First-principles data

With B3LYP-D4/C-PCM, we obtain for the intermediate in the aqueous cleavage of the In-As bond of In(OH)2(H2O)-AsH2 (a cluster model of InAs) by acid hydrolysis with H3O⁺ (4 further explicit waters, etchant at 1 mol/L, hydrolysis; at this point: with the bond whole and no new group other than water on the metal) an interatomic distance r(In-As) for the bond to the departing group of 2.734 angstrom.